Computed values

[optB88-vdW//rev-vdW-DF2] SiH₃SiH₂* dissociation into SiH₃* and SiH₂* on Mo(321) (remark: the same calculation in rev-vdW-DF2 missed its lab check; an adsorbate has partly split; the barrier may be far too high, as the path may not begin at the reactant's lowest pose): forward barrier E_a,fwd, referenced to the adsorbed reactant = 0.62 eV
[RPBE//rev-vdW-DF2] elementary step WOI* + * → WO* + I* on W(110) (remark: the top lies below the separated reactants or products): forward barrier E_a,fwd, referenced to the adsorbed reactant = 0.34 eV
[rev-vdW-DF2] the reaction CH2N* → HCN* + H* on Si-terminated NiSi2(111) (remark: this method missed its lab check; the barrier may be too low, as DFT didn't follow the whole path): forward barrier E_a,fwd, referenced to the adsorbed reactant = 1.25 eV
[optB88-vdW//rev-vdW-DF2] surface reaction Al(CH₃)₂BrCl_ads → Al(CH₃)₂Br_ads + Cl_ads on Al₃Sc(111), Al/Sc termination (remark: the same calculation in rev-vdW-DF2 missed its lab check): forward barrier E_a,fwd, referenced to the adsorbed reactant = 0.18 eV
[RPBE//rev-vdW-DF2] bond-breaking step that turns adsorbed AlHCl2 into adsorbed AlCl2 plus hydrogen adatom on Al/Ni-terminated NiAl(110): forward barrier E_a,fwd, referenced to the adsorbed reactant = 0.05 eV, E_TS − E(gas-phase reactant) = -1.12 eV
[rev-vdW-DF2] elementary step Al(CH₃)F₂* + * → Al(CH₃)F* + F* on Ru(0001) (remark: this method missed its lab check): forward barrier E_a,fwd, referenced to the adsorbed reactant = 0.96 eV, E_TS − E(gas-phase reactant) = -0.45 eV
[RPBE//rev-vdW-DF2] the reaction CCHCHCHCC* → CCHCHCHC* + C* on Rh(111): forward barrier E_a,fwd, referenced to the adsorbed reactant = 0.98 eV
[rev-vdW-DF2] oxygen transfer from adsorbed CH₃O to the N-terminated ε-TaN(101̄1) surface to form adsorbed CH₃ (remark: this method missed its lab check): forward barrier E_a,fwd, referenced to the adsorbed reactant = 1.27 eV
[RPBE//rev-vdW-DF2] reaction Al(CH3)(Cp)* → Al(CH3)* + (Cp)* on Al-terminated Al3Ti(110): forward barrier E_a,fwd, referenced to the adsorbed reactant = 0.22 eV
[rev-vdW-DF2] reaction SiOC(CH3)(CHC(CH3)(O))* → acac* + Si* on Ru/Si-terminated CsCl-type RuSi(110), acac: acetylacetonate (remark: this method missed its lab check): forward barrier E_a,fwd, referenced to the adsorbed reactant = 0.77 eV
[optB88-vdW//rev-vdW-DF2] reaction TaCp(CO)4* → Ta(CO)4* + (Cp)* on Si-terminated TaSi2(10-12) (remark: the same calculation in rev-vdW-DF2 missed its lab check; the surface itself rearranges; DFT didn't follow the whole path): forward barrier E_a,fwd, referenced to the adsorbed reactant = 1.04 eV, E_TS − E(gas-phase reactant) = -0.16 eV
[optB88-vdW//rev-vdW-DF2] cyclopentadienyl formation on Ir(111) via cyclo[CH(O)CHCHCHCH]* → C5H5* + O* (remark: the same calculation in rev-vdW-DF2 missed its lab check): forward barrier E_a,fwd, referenced to the adsorbed reactant = 1.03 eV